crystal & system & method & remark & result \\
\hline
free-standing brookite TiO$_2$(210) slab with 3 cation layers & Miller indices referred to a 9.2 × 5.4 × 5.1 Å cell, clean surface & r2SCAN on r2SCAN+rVV10 geometries & not checked against measurements & surface formation energy (mean of both faces) 0.87 J m-2; size of the vacuum-level shift from one face to the other 0.00 eV \\
the gas-phase dissociative ionization e⁻ + CF3CHFCHF2 → CF3CHFCHF⁺ + F + 2 e⁻ & parent molecule: 1,1,1,2,3,3-hexafluoropropane & ωB97M-V//ωB97X-D3(BJ) & - & E$_{th}$ (thermochemical, 0 K) 13.90 eV \\
ZrO$_2$:Sm (18.8 cat%) in the monoclinic P21/c phase with compensating V_O on 4.69% of sites & cell and ions relaxed to zero stress, single Zr$_{26}$Sm$_6$O$_{61}$ SQS cell & HSE06 & not checked against measurements & one third of the trace of the optical dielectric tensor 4.34 \\
amorphous In-Ga-Zn oxide (In:Ga:Zn = 1:1:4) & O atom (neighbours Ga at 1.90 Å (which has 4 O), Zn at 1.94 Å (4 O), Zn at 1.98 Å (3 O), Zn at 2.06 Å (4 O); 3.45 Å from the defect) at an O vacancy (charge 0; the missing O was bonded to 4 Zn; nearest metals Zn at 1.5 Å, Zn at 1.8 Å, Zn at 1.9 Å, Zn at 2.8 Å and Zn at 3.3 Å), 1 eV broadening, energy scale calibrated to ZnO's measured peak & LAK with a full core hole on r2SCAN geometries & not checked against measurements; a learned potential made the glass & O K-edge peak absorption cross section (single peak) 1.34 Mb \\
amorphous InGaZnO4 (cooled at 270 K/ps) & O atom (neighbours Ga at 1.87 Å (which has 4 O), In at 2.07 Å (5 O), In at 2.14 Å (5 O); 2.31 Å from the defect) at an O vacancy holding one H (charge +1; as H on metal; the missing O was bonded to 2 In and 1 Ga; nearest metals Ga at 1.9 Å, In at 2.1 Å, In at 2.5 Å, Ga at 3.5 Å and In at 3.5 Å) & HSE06 on r2SCAN geometries & such values missed their lab check; a learned potential made the glass & C_Q(¹⁷O) 5.44 MHz; EFG asymmetry parameter η 0.22 \\
methylated amorphous SiO$_2$ with 2.8 Si-CH$_3$/nm² and 1.4 OH/nm² (model of SiOCH) & reaction Mo(C6H6)2 → Mo(C6H6)* + C6H6, A = 1.45 nm², P = 10 Pa & transition-state theory on optB88-vdW//r2SCAN+rVV10 & r2SCAN+rVV10 missed its lab check on sticking probabilities; a lower path may exist; a structure isn't fully relaxed; an upper limit; from a constrained structure, not a true saddle; one patch of a glass that a learned potential made; the slab may have a lower form; with estimated vibrations & log10 of the site-normalised net rate (s⁻¹) at 150 °C, parallel reactions not considered -20.1; log10 of the site-normalised net rate (s⁻¹) at 250 °C, parallel reactions not considered -15.7; log10 of the site-normalised net rate (s⁻¹) at 350 °C, parallel reactions not considered -12.7; log10 of the site-normalised net rate (s⁻¹) at 450 °C, parallel reactions not considered -10.5 \\
H$_2$O on hydroxylated monoclinic HfO$_2$(-111) with 2.3 terminal and 2.3 bridging OH per nm² & intact molecule, surface coverage 0.76 nm^-2 & r2SCAN+rVV10 & - & slab deformation energy 0.27 eV; adsorbate distortion energy 0.05 eV; adsorbate-surface interaction energy relative to the deformed fragments -1.72 eV; adsorption energy contribution from nonlocal vdW correlation -0.15 eV; change in vibrational zero-point energy (ZPE) due to adsorption 0.12 eV; maximum harmonic frequency of the adsorbate 3743 1/cm \\
gaseous CaCl⁺ & singlet, cation of: calcium monochloride & ωB97X-D3(BJ) & - & zero point energy (ZPE) 0.029 eV; vibrational wavenumber in the harmonic approximation 467 1/cm \\